Simulation summary

crystal & space group & case & functional & remark & result \\
\hline
c-BN:O (F-43m) with O_N on 3.12% of N sites, 2.7×10²¹ cm⁻³ & - & periodic charge-neutral doping, pristine r2SCAN lattice constants, SOC not included & LAK on r²SCAN geometries & not checked against measurements & spectral weight of the unfolded band at the Fermi surface 55 %; O character of the band at the Fermi surface 8.6 %; pre-doping band weight on the replaced atom at EF 1.2 % \\
alpha-quartz SiO2 & P3221 & interstitial B, net spin 1 μB at charge 0 and 0 μB at charge -1, in a metastable form at charge -1 & HISS & one charge is never the lowest (negative U); this method missed its lab check & transition level ε(-/0) measured from the VBM 6.84 eV; transition level ε(-/0) measured down from the CBM 2.13 eV \\
interstitial H near the interface of amorphous Al2O3 on ZnO(11-20) & - & distance to interface 1 = 2.7 Å, in a-Al2O3, CN(O) = 1 at q = +1, CN(Al) = 2 at q = -1 & DFT (r2SCAN) & one site in one model; one charge is only metastable; not converged with the cell's size; the same calculation in HSE06 missed its lab check & defect transition level (+1/0) above EV of ZnO 5.05 eV; defect transition level (+1/-1) above EV of ZnO 2.73 eV \\
orthorhombic lead zirconate & - & Er incorporated on the Pb sublattice, Wyckoff position 4h, coordinated by 8 O at 2.73 Å on average & r²SCAN with HSE06 band edges & this method missed its lab check on levels & 0–0 transition energy for hole capture starting from charge state -1 3.24 eV; lattice relaxation energy for hole capture by the -1 charge state 0.82 eV; mean phonon energy of the q → q + 1 hole-capture transition with q = -1 42 meV; classical barrier for nonradiative hole capture in charge state -1 1.81 eV; full width at half maximum of the emission band at 300 K for hole capture at charge -1 0.53 eV \\
amorphous In-Ga oxide (In:Ga = 1:5) & - & O atom (bonded to 3 Ga; 3.68 Å from the defect) at interstitial H (charge -1; as a hydroxyl; nearest metals Ga at 2.3 Å, Ga at 2.6 Å, In at 2.7 Å, Ga at 2.8 Å and Ga at 3.1 Å) & HSE06 on r²SCAN geometries & such values missed their lab check; a learned potential made the glass; metals trap two of the electrons, and in HSE06 such forms are almost never as stable as charge +1 & ¹⁷O NMR quadrupolar coupling parameter C_Q 5.32 MHz \\
a-In–Ga–Zn–O with cation ratio In:Ga:Zn = 2:3:1 & - & Ga atom (neighbours O at 1.84, 1.90 and 1.91 Å; H at 1.53 Å; nearest metal Ga at 2.87 Å; 1.53 Å from the defect) at an O vacancy with one H 3.9 Å away (charge -1; as H on metal; the missing O was bonded to 1 In, 2 Ga and 1 Zn; the metals nearest to the vacant site are Zn at 1.5 Å, Ga at 1.8 Å, Ga at 2.1 Å, Zn at 2.6 Å and In at 3.6 Å) & HSE06 ΔSCF on r²SCAN geometries & not checked against measurements; a learned potential made the glass; metals trap two of the electrons, and in HSE06 such forms are almost never as stable as charge +1; without the cell's charged background, about 0.2 eV higher per unit of positive charge & core-electron binding energy shift ΔCEBE of Ga 2p from the Ga mean in the defect-free film -0.05 eV \\
R3m InGaZnO4 with Ta substituted for 4% of the In atoms (4.9×10²⁰ cm⁻³) & - & crystal with separate Ga and Zn layers, neutral dopants in a periodic supercell, undoped r2SCAN lattice parameters, without SOC & LAK on r²SCAN geometries & not checked against measurements; the Fermi level is uncertain & Fermi level position above the CBM 1.030 eV \\
SiH3N(CH3)2* → N(CH3)2* + SiH3* on Cl-precovered, Si-terminated NiSi2(111) (8.7 Cl/nm²) & - & 1.15 nm² surface supercell & harmonic transition-state theory on optB88-vdW//rev-vdW-DF2 & the same calculation in rev-vdW-DF2 missed its lab check on clean surfaces' barriers; the surface itself rearranges; may be too fast, as any rise to the separated fragments isn't counted & log10 of the forward rate coefficient in s⁻¹ at 200 °C -23.8; log10 of the forward rate coefficient in s⁻¹ at 300 °C -18.0; log10 of the forward rate coefficient in s⁻¹ at 400 °C -13.9; log10(sr) at 300 °C, with sr the reactive sticking coefficient without blocking by the layer -29.8 \\
Si on C's site near the interface of nitrided SiO2 on the polar faces of 4H-SiC & - & 3.1 Å into the 4H-SiC from interface 2, the C face, (000-1), of 4H-SiC against nitrided SiO2, at a site bonded to 4 Si & TASK & one site in one model; shallow levels aren't counted; includes a wider rearrangement of the stack & equilibrium defect charge at EF − EV = 0, referenced to the 4H-SiC valence band 4 e; defect charge state with the Fermi level at the conduction band edge of 4H-SiC -2 e \\
wurtzite AlN (10-10) slab model (space group P63mc, 6 cation layers, no substrate) & - & dopants in the surface cation layer: 1 Ga for Al in a bare 3×2 cell of 92 Å² & PBEsol on r²SCAN+rVV10 geometries & not checked against measurements & solution energy (taking up wurtzite GaN and giving off wurtzite AlN) -0.314 eV per Ga; vacuum-level offset of the doped film minus that of the undoped film (dopant-side face relative to the opposite face) 0.04 eV \\
reconstructed m-HfO2(001) (initially bare) with 2.8 O→S substitutions per nm² & - & recoil ejection of Hf from the surface, kick along the outward normal to Hf, 4 Hf-O and 2 Hf-S bonds to the surface, 1.16 Å below the highest atom, 1.06 nm² cell at 0 K & r²SCAN+rVV10 on r²SCAN geometries & not checked against measurements & ΔE for removal of neutral Hf to infinity (all atoms frozen) 22.22 eV \\
reaction Cu(hfac)(cod)* → Cu(CF3C(O)CC(CF3)O)(cod)* + H* on Al-terminated θ-CuAl2(001) precovered with 21.9 Cu per nm² & - & 1.83 nm² cell, cod: 1,5-cyclooctadiene, hfac: hexafluoroacetylacetonate & harmonic transition-state theory on r²SCAN+rVV10//rev-vdW-DF2 & the same calculation in rev-vdW-DF2 missed its lab check on clean surfaces' barriers; the barrier may be far too high, as the path may not begin at the reactant's lowest pose; counts from the reactant's rearranged layer; the top may be too high, as its layer is in a higher form than the reactant's; the layer is metastable; may be too fast, as any rise to the separated fragments isn't counted & log10 γ at 300 °C, γ = reaction probability per gas-surface collision 0.0 \\
HfN & Fm-3m, no. 225 & Ga substitutional on Hf (GaHf), element-rich limits at μi = μi(pure element) or where a vacancy formation energy reaches zero, other compounds neglected & optB86b-vdW on r²SCAN geometries & not checked against measurements & Ga impurity formation energy in the Hf-rich limit, referenced to bulk Ga 4.05 eV; Ga impurity formation energy in the N-rich limit, referenced to bulk Ga 2.39 eV \\
orthorhombic Sb2Se3 & Pnma & interstitial W, with the pure elements as reservoirs & rev-vdW-DF2 with HSE06 band edges & a lower state may be missing; the guest may have taken a host atom's site; not checked against measurements & formation energy ΔEf with the Fermi level at the center of the bandgap 1.96 eV; ground-state defect charge for EF − EV = Eg/2 2 e \\
(010) surface of YF3 & - & ligand transfer F* + TiCl4 → Cl* + TiFCl3, which hands Cl to a top Y atom (originally bonded to 8 F), surface unit cell of 1.66 nm² & ωB97M-V//r²SCAN+rVV10 & r2SCAN+rVV10 missed its lab check on barriers; a higher saddle may lie on the way; a lower path may exist; the saddle may be that of another motion & ΔE‡ relative to the adsorbed state 0.65 eV; transition-state energy vs. reactants at infinite separation -0.41 eV; reverse reaction barrier with the products still adsorbed 0.83 eV \\
wurtzite ZnO with Li on 8.33% of the cation sites and compensating vacancies on 4.17% of the O sites & - & no applied stress, one quasirandom Zn44Li4O46 supercell, single-domain homogeneous reversal by way of the h-BN-type structure & r²SCAN+rVV10 & not checked against measurements & ferroelectric switching energy barrier 80.9 meV per formula unit; energy difference between the reversed and initial states at fixed dopant positions 16.8 meV per formula unit; half the switched polarization along c 81.3 μC cm⁻² \\